DFT results

## 4H-SiC [P63mc], interstitial Cu, 4H polytype, charge +1
r2SCAN + T-matrix results
remark: not checked against measurements; the defect's scattering is probably a little low; a weak resonance can come from the cell's size
resonant phonon-scattering frequency: 4.8 THz

## zinc-blende BP [F-43m], F on P's site, charge +1, 1 unpaired electron, F relaxed off the site
r2SCAN + T-matrix results
remark: not checked against measurements; leaves out scattering by the defect's spin or reorientation
resonant phonon-scattering frequency: 4.3 THz

## zinc-blende indium monophosphide [F-43m, #216], As_In, q = +2
PBEsol (partly with r2SCAN force constants) + T-matrix results
remark: not checked against measurements; the defect's scattering is probably a little low; a weak resonance can come from the cell's size
resonant phonon-scattering frequency: 2.8 THz

## β-trisilicon tetranitride, As_i, q = +2, spin S = 1/2
PBEsol (partly with r2SCAN force constants) + T-matrix results
remark: not checked against measurements; the defect's scattering is probably a little low; a weak resonance can come from the cell's size; leaves out scattering by the defect's spin or reorientation; this method makes the pure crystal's conductivity far too high; rough, as an atom is too loosely held to be harmonic
resonant phonon-scattering frequency: 1.7 THz

## α-aluminium oxide [R-3c, #167], Zn_Al, q = -1
PBEsol (partly with r2SCAN force constants) + T-matrix results
remark: not checked against measurements; the defect's scattering is probably a little low; a weak resonance can come from the cell's size
resonant phonon-scattering frequency: 4.3 THz

## zinc-blende Ge0.5Si0.5, H_i, modeled as ordered, charge state q = +1
HSE06 (partly with r2SCAN force constants) + T-matrix results
remark: not checked against measurements; the real, disordered material conducts heat much less well; rough, as an atom is too loosely held to be harmonic
resonant phonon-scattering frequency: 2.3 THz

## w-aluminium nitride, vacancy on N's site, q = +1
HSE06 (partly with r2SCAN force constants) + T-matrix results
remark: not checked against measurements; the defect's scattering is probably a little low; a weak resonance can come from the cell's size; a lower structure may have been missed; this charge state may not be the stable one
resonant phonon-scattering frequency: 5.1 THz

## diamond cubic elemental silicon [Fd-3m, #227], Zn_i, charge-neutral
r2SCAN + T-matrix results
remark: not checked against measurements
resonant phonon-scattering frequency: 2.7 THz

## wurtzite gallium mononitride, Ba_Ga, q = -1
r2SCAN + T-matrix results
remark: not checked against measurements; the defect's scattering is probably a little low; a weak resonance can come from the cell's size
resonant phonon-scattering frequency: 2.3 THz

## C [Fd-3m], S on C's site, charge +2
HSE06 (partly with r2SCAN force constants) + T-matrix results
remark: not checked against measurements; from a small supercell, whose images affect the defect strongly
resonant phonon-scattering frequency: 14 THz

## zinc-blende GaAs [F-43m], C on Ga's site, charge +1
HSE06 (partly with r2SCAN force constants) + T-matrix results
remark: not checked against measurements; the defect's scattering is probably a little low; a weak resonance can come from the cell's size
resonant phonon-scattering frequency: 3.7 THz

## zinc-blende AlAs [F-43m], Fe on Al's site, charge -1, 4 unpaired electrons
r2SCAN + T-matrix results
remark: not checked against measurements; the defect's scattering is probably a little low; a weak resonance can come from the cell's size; leaves out scattering by the defect's spin or reorientation
resonant phonon-scattering frequency: 2.2 THz

## MgO [Fm-3m], Sb on Mg's site, charge +1
r2SCAN + T-matrix results
remark: not checked against measurements; the defect's scattering is probably a little low; a weak resonance can come from the cell's size
resonant phonon-scattering frequency: 4.1 THz

## diamond-cubic germanium, Ca_Ge, net charge -2, off-centre Ca in the optimised geometry, akin to an interstitial with an adjacent vacancy
PBEsol (partly with r2SCAN force constants) + T-matrix results
remark: not checked against measurements; from a small supercell, whose images affect the defect strongly; the host's gap nearly or wholly closes in this functional; rough, as an atom is too loosely held to be harmonic; sensitive to a small gap between the defect's levels
resonant phonon-scattering frequency: 1.1 THz

## zinc-blende ZnSe [F-43m], Mg on Zn's site, neutral
r2SCAN + T-matrix results
remark: not checked against measurements
resonant phonon-scattering frequency: 2.9 THz

## zinc-blende aluminum monophosphide, Sn_P, q = -1
r2SCAN + T-matrix results
remark: not checked against measurements; the defect's scattering is probably a little low; a weak resonance can come from the cell's size
resonant phonon-scattering frequency: 2.4 THz